DFT results

When MnAlSi (space group I4mm) is calculated with Boltzmann equation in r2SCAN, the relative coherence contribution to the lattice thermal conductivity at room temperature (BTE, r2SCAN) is 0.35 %, the κ_ph anisotropy ratio (max/min, 300 K, r2SCAN-BTE) is 1.16, the lattice contribution to the thermal conductivity along the least conducting axis at room temperature, calculated by solving the BTE with the r²SCAN functional is 32.18 W m⁻¹ K⁻¹, the mean relative spectral width of the phonon modes at room temperature from Boltzmann transport theory at the r²SCAN level is 0.50 % and the orientationally averaged κ_lat at room temperature from r2SCAN is 35.6 W m⁻¹ K⁻¹.